a CuInP2S6-type monolayer of CuGaP2Se6 at the transition state of uniform reversal with its dipole opposite to the polar form's, the polar form is taken with its dipole pointing up, in an applied vertical field D/ε0, positive upward, atoms held fixed by r²SCAN+rVV10 (remark: not checked against measurements) => energy relative to its polar form at -2 V/nm 75.98 meV per 10-atom cell, energy relative to its polar form at -1 V/nm 82.67 meV per 10-atom cell, energy relative to its polar form at -0.4 V/nm 86.75 meV per 10-atom cell, energy relative to its polar form at 0 V/nm 89.49 meV per 10-atom cell, energy relative to its polar form at 0.4 V/nm 92.26 meV per 10-atom cell, energy relative to its polar form at 1 V/nm 96.46 meV per 10-atom cell